## α-V2Zn3O8
r2SCAN meta-GGA results
ε_elec from r2SCAN: 4.58

## tetragonal CrNa4O5 (I4, #79)
r2SCAN meta-GGA results
lattice thermal conductivity κa at 300 K from r2SCAN BTE calculations: 3.18 W/m-K
lattice thermal conductivity along the b axis at 300 K (BTE, r2SCAN): 3.18 W/m-K
phonon thermal conductivity along the c axis at 300 K from r2SCAN Boltzmann transport calculations: 2.67 W/m-K
Λ at κ_cum/κL = 0.5 (r2SCAN phonon BTE, 300 K): 14.0 nm
isotopically pure average lattice thermal conductivity at 300 K (r2SCAN, BTE): 3.02 W/m-K
four-phonon contribution to the total scattering rate of heat-carrying phonons at 300 K (BTE, r2SCAN): 13.5 %

## hexagonal AcSi3 (P63/mmc, #194)
r2SCAN meta-GGA results
net magnetic moment μ: 0.00 Bohr magnetons per atom

## tetragonal GaCd2CuTe4 (I-4, #82)
r2SCAN+rVV10 results
frequency of the lowest Γ-point optical mode: 40 cm⁻¹
highest optical phonon frequency for q → 0 including the nonanalytic term: 217 cm⁻¹
polar coupling factor 1/ε(∞) − 1/ε(0): 0.0229

## rhombohedral Al4Pt2Co (R-3m, #166)
r2SCAN meta-GGA results
planar-surface αs: 41 %
visible light transmittance of a film 10 nm thick: 28 %
plasmonic quality factor −ε1/ε2 at 633 nm: 0.39
633 nm reflectivity: 61 %
mean imaginary relative permittivity ε″ due to interband transitions in the 800–2500 nm range: 36.6
average C_abs/V of a small sphere in water (λ = 700–1350 nm): 4.6 μm² per μm³

## monoclinic Bi2Ba2O5 (P21/c, #14)
r2SCAN+rVV10 results
G: 27 GPa
elastic modulus (E): 69 GPa

## Li2BaSiTe4 (I-42m)
derived from AMSET without the carriers' screening of phonons (r2SCAN's bands fitted to HSE06's, with spin-orbit coupling), and from the phonons' Boltzmann equation (r2SCAN) results
peak n-type ZT at 900 K with the lattice thermal conductivity scaled from 300 K: 0.499

## tetragonal Ti4ScN5 (I4/m, #87)
r2SCAN meta-GGA results
electrical resistivity due to phonon scattering at 300 K in the direction of highest conductivity (r²SCAN plus any spin-orbit coupling correction): 21.43 μΩ cm